Computed values

- KPbBiBr6 (space group P-31c, trigonal): r2SCAN+rVV10 E(VB) − E(VB−1) 0.00 eV
- NaLiCa2Cl6 (space group R3): r2SCAN+rVV10 E(VB) − E(VB−1) 0.00 eV
- RbPoS3 (space group P-1, triclinic): r2SCAN+rVV10 E(VB) − E(VB−1) 0.20 eV
- ordered Mg0.25Cd0.75Te (space group Amm2, orthorhombic): r2SCAN+rVV10 E(VB) − E(VB−1) 0.00 eV
- Ca2SnO4 (space group Pbam, orthorhombic): r2SCAN E(VB) − E(VB−1) 0.00 eV
- defect chalcopyrite ZnIn2Te4: r2SCAN+rVV10 E(VB) − E(VB−1) 0.00 eV
- CaSn(SO4)2 (space group P-3m1, trigonal): r2SCAN E(VB) − E(VB−1) 0.80 eV
- C10H4N4S4 (space group P21/c): r2SCAN+rVV10 E(VB) − E(VB−1) 0.06 eV
- C4H32Ca3O26P2 (space group P-1, triclinic): r2SCAN+rVV10 E(VB) − E(VB−1) 0.01 eV
- K6MgBr8 (space group Fm-3m, cubic): r2SCAN+rVV10 E(VB) − E(VB−1) 0.00 eV
- LaAlH6 (space group R-3m, rhombohedral): r2SCAN E(VB) − E(VB−1) 0.30 eV
- KLiTeCl6 (space group P312, trigonal): r2SCAN+rVV10 E(VB) − E(VB−1) 0.81 eV
- Na5H29I2O24 (space group P-1, triclinic): r2SCAN+rVV10 E(VB) − E(VB−1) 0.22 eV
- FrNbS4 (space group C2/c, monoclinic): r2SCAN+rVV10 E(VB) − E(VB−1) 0.01 eV
- CsScSnI6 (space group P312, trigonal): r2SCAN+rVV10 E(VB) − E(VB−1) 0.71 eV
- Rb2KYF6 (space group Fm-3m): r2SCAN E(VB) − E(VB−1) 0.00 eV
- KCl2 (space group C2/m, monoclinic): r2SCAN+rVV10 E(VB) − E(VB−1) 0.00 eV
- MgSnN2 (space group I-42d): r2SCAN E(VB) − E(VB−1) 0.00 eV
- Ca3SmSb3 (space group Cc, monoclinic): r2SCAN+rVV10 E(VB) − E(VB−1) 0.00 eV
- K3H5P4O14 (space group C2/c, monoclinic): r2SCAN E(VB) − E(VB−1) 0.00 eV
- RbAu2SbSe4 (space group I222, orthorhombic): r2SCAN+rVV10 E(VB) − E(VB−1) 0.56 eV
- C22H14BrN3 (space group Cc, monoclinic): r2SCAN+rVV10 E(VB) − E(VB−1) 0.00 eV
- Hg2ZnS3 (space group P3m1, trigonal): r2SCAN E(VB) − E(VB−1) 0.00 eV
- Ca2GaTaO6 (space group C2/m, monoclinic): r2SCAN E(VB) − E(VB−1) 0.14 eV
- SrGa2Br4 (space group C2/m): r2SCAN+rVV10 E(VB) − E(VB−1) 0.98 eV
- CsOH·2H2O (space group Pca21, orthorhombic): r2SCAN E(VB) − E(VB−1) 0.00 eV
- CsGa2H3P2O10 (space group P21/c, monoclinic): r2SCAN E(VB) − E(VB−1) 0.00 eV
- Cs2ThI2Br4 (space group I4/mmm): r2SCAN+rVV10 E(VB) − E(VB−1) 0.00 eV
- CuRhO2 (space group P63/mmc, hexagonal): r2SCAN E(VB) − E(VB−1) 0.00 eV
- K2CdBr3Cl (space group Immm, orthorhombic): r2SCAN+rVV10 E(VB) − E(VB−1) 0.00 eV
- phenakite-type LiZnPO4: r2SCAN E(VB) − E(VB−1) 0.01 eV
- ZnAu2F12 (space group C2/c, monoclinic): r2SCAN E(VB) − E(VB−1) 0.00 eV